Relaxed structures from a DFT study of interstitial N near the interface of SiO2 on Si3N4

They can include metastable forms and reference structures, such as a clean host or a free molecule. Learned potentials proposed many of the starting structures, and made any amorphous part.

A periodic cell (H22N163O150Si194, charge +1), relaxed in HSE06:
529
Lattice="11.3 11.3 0 -11.3 11.3 0 0.0291 0.0511 25.4063" pbc="T T T"
O -4.993 10.15 0.137
O 6.307 10.141 0.137
Si -4.431 8.629 0.24
Si 6.872 8.622 0.241
N 1.8 6.479 0.345
Si -8.083 9.736 0.305
Si 3.223 9.729 0.305
O -0.802 10.59 0.338
O 10.502 10.586 0.323
N 1.798 17.778 0.348
O -2.283 5.898 0.359
N -0.576 7.876 0.439
O -2.293 17.206 0.367
N -0.576 19.17 0.44
Si -1.654 2.259 0.691
Si -1.662 13.557 0.704
O 5.004 5.922 0.794
N -7.104 8.376 0.809
N 4.198 8.368 0.812
O 4.996 17.227 0.793
N 1.683 9.273 0.88
N 1.681 20.57 0.88
O -0.208 2.957 0.952
O -0.214 14.255 0.961
Si 1.161 2.032 1.06
N 3.785 11.145 1.085
N -7.518 11.151 1.087
Si 1.157 13.334 1.065
Si -5.164 16.098 1.082
Si 6.131 16.107 1.079
N -2.991 3.1 1.285
Si 3.489 3.839 1.325
Si -5.787 10.915 1.28
Si 5.518 10.911 1.279
N -2.998 14.397 1.298
Si 3.486 15.141 1.321
Si -1.284 6.62 1.404
Si -1.285 17.917 1.411
N -5.026 12.34 1.624
N 6.278 12.339 1.612
O -8.737 13.852 1.68
O 2.562 13.853 1.679
N -6.204 14.816 1.726
N 5.095 14.82 1.719
N -4.672 7.968 1.826
N 6.634 7.965 1.831
N -2.026 12.18 1.847
N 9.276 12.179 1.825
Si -0.672 11.133 1.891
Si 10.63 11.132 1.878
N -0.085 5.519 2.002
Si 1.535 6.141 1.965
N -0.089 16.811 2.004
Si 1.529 17.441 1.968
Si -3.521 12.899 2.082
Si 7.786 12.901 2.066
N 0.689 0.885 2.21
N 0.685 12.189 2.222
N 2.725 4.972 2.338
N 2.724 16.273 2.334
N -4.183 5.288 2.426
Si -6.265 8.425 2.368
Si 5.039 8.418 2.37
N -4.184 16.582 2.433
Si 1.312 9.198 2.574
Si 1.309 20.497 2.573
Si -5.776 13.46 2.724
Si 5.53 13.462 2.706
Si -3.257 3.899 2.792
N -6.09 10.062 2.798
N 5.21 10.058 2.798
Si -3.261 15.194 2.807
Si -3.9 6.929 2.945
N -2.145 7.116 2.891
H -1.016 9.059 2.939
N -0.306 9.779 2.868
Si -7.538 11.025 2.88
Si 3.762 11.02 2.872
Si -3.899 18.221 2.95
N -2.145 18.395 2.907
H -1.022 20.362 2.946
N -0.311 21.078 2.854
N 1.484 7.55 3.075
N 1.475 18.847 3.082
Si -0.31 4.623 3.447
N -4.22 13.848 3.419
N 7.084 13.85 3.402
Si -0.312 15.913 3.45
H 3.639 6.88 3.464
N -8.909 10.184 3.509
N 2.392 10.186 3.517
H 3.625 18.197 3.468
N -6.989 12.569 3.633
N 4.313 12.568 3.611
N 0.881 3.426 3.737
N -1.8 3.859 3.726
N -6.895 7.498 3.685
N 4.41 7.49 3.687
N 0.887 14.724 3.739
N -1.8 15.141 3.737
Si 0.717 1.693 3.818
Si 2.385 4.239 3.842
Si 0.715 12.997 3.827
Si 2.388 15.542 3.837
H -1.564 1.867 4.098
H -1.57 13.139 4.083
N -0.823 1.276 4.439
Si -1.64 6.726 4.522
N -0.821 12.588 4.469
Si -1.641 17.991 4.537
N -0.136 6.002 4.639
N -4.471 7.387 4.572
N 6.835 7.357 4.584
N -0.131 17.28 4.645
N 2.415 5.665 4.728
Si 1.346 6.918 4.713
N 2.416 16.961 4.73
Si 1.344 18.212 4.722
N -9.338 12.438 4.899
N 1.97 12.444 4.901
N 3.431 3.523 4.993
N 3.448 14.827 4.978
N -2.855 5.564 5.107
Si -6.054 7.22 5.149
Si -9.4 10.712 5.092
Si 1.899 10.722 5.096
Si -7.776 13.16 5.101
Si 3.533 13.165 5.065
N -2.849 16.825 5.14
Si 5.249 7.199 5.151
H -3.874 13.75 5.194
H 7.478 13.74 5.154
Si -2.249 4.032 5.439
Si -2.248 15.29 5.457
N 0.342 10.428 5.7
N 0.338 21.698 5.669
N -2.03 7.794 5.837
Si -1.01 11.618 5.799
Si 10.301 11.591 5.761
N -2.027 19.047 5.85
Si -3.508 6.86 5.909
N 8.121 13.988 5.918
Si 3.318 16.285 5.948
Si -3.509 18.125 5.926
Si 3.305 4.985 5.955
N 4.861 5.668 6.021
N -3.232 13.991 5.961
N 4.866 16.981 6.013
N 1.858 7.697 6.203
N -8.233 10.13 6.24
N 8.95 10.644 6.247
N 1.865 18.974 6.218
N 3.061 10.149 6.263
N -2.375 10.696 6.293
H 5.583 10.659 6.293
H -0.385 16.213 6.342
H -0.464 5.037 6.379
H -5.754 10.671 6.427
N 5.066 8.278 6.543
N -6.231 8.28 6.552
N 4.21 12.822 6.634
N -1.069 15.526 6.638
N -1.128 4.323 6.656
N -7.135 12.828 6.685
Si -7.943 8.511 6.795
Si 3.356 8.511 6.779
Si -2.01 9.092 6.891
Si 4.337 11.119 6.892
Si -1.986 20.354 6.882
Si -7.031 11.125 6.969
N -0.573 0.833 7.308
N -0.559 12.143 7.346
N 2.277 5.168 7.369
N -4.286 6.568 7.386
Si 0.364 10.644 7.4
N 2.299 16.43 7.374
Si -5.516 16.568 7.429
Si 5.813 16.586 7.402
N -4.303 17.845 7.399
Si 0.357 21.924 7.375
Si -3.852 13.788 7.539
Si 7.511 13.78 7.494
N 6.108 14.858 7.548
N -5.253 14.84 7.642
Si 1.83 6.789 7.73
N 7.704 9.147 7.722
N -3.603 9.168 7.742
Si 8.018 10.873 7.707
Si 1.848 18.063 7.739
Si -4.971 8.142 7.845
Si 6.331 8.13 7.839
Si -3.331 10.901 7.759
N 6.834 12.143 7.818
N -4.521 12.171 7.919
N -0.531 20.562 7.946
N -0.539 9.293 7.961
Si 4.751 13.849 7.973
N -9.676 11.497 8.144
Si -6.642 13.845 8.084
Si -1.048 3.796 8.239
N 1.617 11.518 8.245
Si -1.027 15.073 8.247
N 0.577 3.149 8.267
N 3.163 7.696 8.315
N 0.612 14.418 8.345
N 3.183 18.963 8.319
Si 0.524 1.484 8.403
N -2.369 2.709 8.493
Si 0.475 12.768 8.493
N -2.394 14.032 8.508
Si 1.943 4.063 8.625
N 4.285 10.863 8.636
Si 2.001 15.327 8.64
N -7.101 10.837 8.695
N 4.898 5.541 8.848
N 4.946 16.831 8.846
N 0.583 6.947 8.932
N -8.049 14.389 8.88
N 3.354 14.365 8.856
N 0.609 18.229 8.941
N -2.471 11.185 9.221
N 8.872 11.157 9.17
Si -5.665 11.672 9.231
Si 5.752 11.676 9.161
Si 0.234 8.587 9.292
Si 2.688 10.835 9.346
Si 0.253 19.882 9.294
Si -6.979 7.007 9.43
Si 4.294 7.015 9.43
N 5.61 8.152 9.447
Si -8.717 10.961 9.434
N -5.674 8.147 9.461
N -1.093 4.864 9.583
Si -1.998 12.799 9.62
Si 9.407 12.751 9.571
N 5.317 13.223 9.591
N -1.044 16.13 9.589
H -6.039 16.279 9.608
H 5.399 16.336 9.606
N -6.227 13.16 9.705
N 1.731 9.519 9.892
N 1.695 20.831 9.865
N -0.217 1.259 9.963
N -0.323 12.55 10.037
H -1.936 16.256 10.043
H -1.937 4.822 10.133
N 1.688 4.834 10.155
Si 0.231 5.742 10.201
N 1.759 16.113 10.159
Si 0.283 17.017 10.198
N -4.882 10.651 10.307
N 6.468 10.654 10.277
Si -7.758 13.596 10.414
Si 3.925 13.775 10.362
N 2.777 12.347 10.628
Si -3.317 11.191 10.698
Si 8.061 11.164 10.666
N -8.904 12.284 10.669
Si -5.459 9.138 10.848
Si 5.862 9.143 10.824
N -0.405 8.684 10.873
N -0.391 19.95 10.882
N 3.84 6.5 11.019
H -2.522 7.059 11.049
N -2.984 12.905 11.002
N 8.441 12.86 10.967
N 3.89 17.804 11.027
H -2.49 18.3 11.03
Si 2.904 5.028 11.338
N 1.866 12.792 11.34
Si 2.97 16.344 11.341
Si 0.64 0.845 11.367
Si 1.152 9.194 11.474
Si 1.172 20.492 11.462
Si 0.246 12.089 11.559
N -7.671 14.781 11.706
N 3.832 14.851 11.678
N -0.145 6.27 11.837
Si -1.344 7.553 11.773
N -0.113 17.523 11.83
Si -1.318 18.805 11.761
O 7.034 8.742 11.903
O -4.283 8.756 11.937
N -6.853 9.168 11.916
N 4.456 9.179 11.885
N 8.69 10.745 12.228
Si -7.534 7.63 12.322
Si 3.755 7.638 12.305
N 0.811 10.626 12.317
N -10.375 10.657 12.266
N -2.683 10.803 12.268
N 2.029 8.029 12.418
N 2.038 19.293 12.402
Si 9.076 12.457 12.482
N -0.525 1.579 12.589
Si -2.426 12.522 12.555
N -0.747 12.897 12.718
O 2.217 5.431 12.768
O 2.26 16.699 12.767
Si 1.137 6.623 12.94
O -5.734 16.017 12.945
Si 1.162 17.888 12.932
Si -3.928 9.947 13.029
Si 7.418 9.928 12.99
N 6.063 11.059 13.018
O 5.677 16.045 12.981
N -5.278 11.063 13.058
N -1.699 8.211 13.316
Si -6.738 10.223 13.329
Si 4.587 10.235 13.303
Si -6.846 14.846 13.266
Si 4.579 14.868 13.288
N -1.701 19.439 13.304
H -1.132 9.031 13.499
O -8.085 11.095 13.534
O 3.197 11.081 13.453
H -1.127 20.247 13.513
O -6.042 13.511 13.623
O 5.408 13.537 13.601
N 4.648 7.059 13.733
O 8.03 12.927 13.656
O -3.424 13.001 13.736
N -6.638 7.045 13.757
Si -9.646 10.723 13.802
Si 1.64 10.736 13.814
Si -5.26 5.99 13.945
O -3.822 6.78 13.913
Si -5.31 17.251 13.906
O -3.862 18.033 13.863
Si -4.931 12.442 14.01
Si 6.506 12.431 13.952
Si 0.091 1.872 14.135
O 1.155 3.074 14.196
Si 0.028 13.214 14.193
O 1.128 14.388 14.193
O 0.81 6.891 14.514
Si -2.882 7.98 14.538
O 0.824 18.147 14.505
Si -2.905 19.217 14.501
O 3.539 3.784 14.624
N 7.543 9.418 14.632
O -10.411 11.851 14.626
O 0.862 11.885 14.596
O 3.567 15.029 14.586
O 1.476 9.438 14.716
N -3.768 9.456 14.672
O 1.452 20.697 14.668
N -6.492 9.529 14.91
N 4.82 9.552 14.885
O -1.075 2.152 15.193
Si 4.499 7.917 15.228
Si -6.811 7.901 15.251
O -1.088 13.525 15.283
O -5.121 16.465 15.318
Si 2.2 3.299 15.429
O -5.086 5.189 15.351
Si 2.209 14.584 15.405
Si 1.508 8.017 15.472
O -5.011 11.819 15.512
O 6.391 11.813 15.457
Si 1.497 19.297 15.454
Si 6.269 10.177 15.624
Si -5.068 10.177 15.662
O 3.032 7.622 15.807
O 3.017 18.901 15.811
O -2.202 19.031 15.939
O -2.174 7.798 15.973
O -8.91 13.182 16.246
O 2.398 13.162 16.217
O -5.702 7.406 16.348
O 5.613 7.401 16.313
O 1.483 4.372 16.457
O 1.498 15.645 16.455
Si -4.978 5.994 16.744
Si -4.994 17.271 16.71
Si -1.084 1.988 16.794
O -0.824 5.811 16.844
O -0.831 17.061 16.839
O 0.818 8.232 16.904
Si -1.072 13.297 16.876
O 0.807 19.521 16.886
O 6.134 9.958 17.233
O -2.559 12.834 17.21
O 8.731 12.836 17.16
Si -2.022 18.077 17.232
O 0.066 0.974 17.274
Si -2.007 6.825 17.253
O -5.176 9.946 17.27
O 0.084 12.258 17.277
O -3.506 17.404 17.335
Si 0.171 4.67 17.406
O -3.491 6.157 17.359
Si -9.63 12.195 17.374
Si 1.69 12.196 17.374
Si 0.198 15.96 17.426
O -0.766 3.374 17.518
O -9.357 10.571 17.473
O 1.965 10.576 17.483
O -0.712 14.653 17.634
O -5.855 16.424 17.737
O 5.471 16.433 17.765
Si 1.215 9.258 18.111
Si 1.207 20.544 18.097
O -6.635 14.086 18.375
O 4.69 14.093 18.381
Si -5.486 10.761 18.645
Si 5.825 10.764 18.615
Si -3.355 13.085 18.581
Si 7.965 13.08 18.551
O -4.049 14.547 18.594
O 7.277 14.546 18.597
O -1.656 18.809 18.643
O -1.64 7.538 18.671
O -0.206 9.715 18.743
O -4.487 11.992 18.728
O 6.827 11.993 18.702
O -9.049 12.863 18.732
O 2.271 12.885 18.717
Si -5.523 15.208 18.733
Si 5.806 15.209 18.749
O -0.218 20.988 18.73
O -6.939 11.453 18.779
O 4.374 11.462 18.759
O 0.563 5.082 18.9
O 0.609 16.429 18.899
Si -7.487 12.937 19.137
Si 3.832 12.945 19.133
O 2.095 8.411 19.2
O 2.092 19.701 19.19
Si -1.336 20.137 19.54
Si -1.324 8.869 19.559
O -2.28 12.806 19.742
O 9.042 12.786 19.708
O -2.742 9.598 19.79
O 8.548 9.568 19.77
O 6.026 9.831 19.927
O -5.272 9.835 19.961
O 3.83 6.572 20.217
O -5.579 15.927 20.17
O 5.742 15.92 20.189
O 3.84 17.87 20.213
Si 0.727 4.97 20.5
Si 2.498 7.474 20.481
Si 0.742 16.281 20.503
Si 2.507 18.776 20.478
O 1.834 3.815 20.724
O -7.388 13.411 20.675
O 3.917 13.41 20.674
O 1.839 15.113 20.721
O 1.304 6.442 20.913
Si -3.932 9.848 20.877
Si 7.361 9.836 20.853
O 1.321 17.745 20.935
O -0.71 20.036 21.046
Si 4.83 5.615 21.084
O -0.695 8.765 21.061
Si 4.838 16.915 21.086
Si 8.961 12.28 21.241
O -0.653 4.544 21.291
Si -2.345 12.296 21.273
O -0.644 15.849 21.285
Si 3.126 3.246 21.51
O -3.643 11.326 21.526
O 7.656 11.318 21.49
Si 3.13 14.546 21.51
O 10.226 11.349 21.608
O -1.068 11.374 21.628
O 2.865 8.459 21.723
O 2.877 19.764 21.719
O 3.985 4.544 21.964
O -5.506 6.533 21.982
O 5.792 6.527 21.98
O -4.024 8.707 22.02
O 7.26 8.705 22.007
O 8.962 13.697 22.03
O 3.988 15.845 21.962
Si -0.463 9.972 22.149
O -2.343 13.716 22.057
Si -0.472 21.245 22.132
O 1.114 10.275 22.377
O 1.105 21.554 22.36
Si -1.264 3.545 22.455
Si -1.255 14.859 22.46
O -8.646 13.763 22.815
O 2.658 13.765 22.817
Si -4.487 7.399 22.878
Si 6.809 7.398 22.873
O -0.019 2.684 22.998
Si -9.119 9.21 22.962
Si 2.182 9.213 22.966
O -0.014 13.989 22.995
O -3.208 6.483 23.28
O -3.211 17.785 23.278
O -1.17 9.471 23.508
O -1.173 20.75 23.498
Si 1.402 2.943 23.679
O -1.98 4.319 23.688
Si 1.405 14.245 23.681
O -1.959 15.64 23.695
O 1.45 4.62 23.753
O 1.27 8.155 23.796
O 1.45 15.923 23.752
O 1.275 19.45 23.796
O 3.677 6.546 24.011
O 3.675 17.85 24.01
O -8.09 9.836 24.061
O 3.219 9.828 24.063
Si -2.966 5.36 24.434
N -5.187 7.786 24.394
N 6.114 7.781 24.394
Si -2.964 16.667 24.437
Si 2.54 5.505 24.581
Si 2.539 16.809 24.581
H -1.74 1.824 24.726
H -1.748 13.121 24.74
O 1.501 1.891 24.909
O 1.495 13.195 24.913
O -4.377 4.769 25.021
O -4.371 16.064 25.022
Si -6.594 7.17 25.134
Si 4.709 7.163 25.136
Si -1.341 9.273 25.095
Si -1.339 20.566 25.088
O 3.355 4.241 25.186
O 3.353 15.542 25.182
Si 1.078 7.997 25.386
O -2.856 8.884 25.363
O 8.445 8.883 25.362
Si 1.077 19.295 25.386
